Q: What does r²SCAN+rVV10 give for a single CuInP2S6-type layer of AgLaP2Se6 (uniform polarization reversal at fixed lattice, starting with the dipole pointing down, s is the path length over all atoms) (remark: not checked against measurements)?
A: The energy along the path relative to s = 0, at s = 0.25 Å is 12.7 meV per 10-atom cell, the energy along the path relative to s = 0, at s = 0.51 Å is 41.2 meV per 10-atom cell, the energy along the path relative to s = 0, at s = 0.76 Å is 74.9 meV per 10-atom cell, the energy along the path relative to s = 0, at s = 0.99 Å is 99.8 meV per 10-atom cell and the energy along the path relative to s = 0, at s = 1.26 Å is 110.2 meV per 10-atom cell.